Computed values

Formula; Space group; Case; Functional; Theoretical energy gap [eV]
monoclinic intermetallic TiTa2W8; C2/m; -; HISS; 0.00
rhombohedral bismuth sulfide Bi3S4; R-3m; +0.8% biaxial strain in the (0001) plane; HISS; 0.00